{"formula": "gas-phase abstraction pathway from IrH(CO)4 + Cl to Ir(CO)4 + HCl", "xc": "ωB97X-D3(BJ)", "length of the reacting Ir–H bond in the first reactant [Å]": 1.62, "Ir-H Mayer BO (reacting bond, reactant 1)": 0.76, "first reactant's Hirshfeld charge on iridium [e]": -0.02}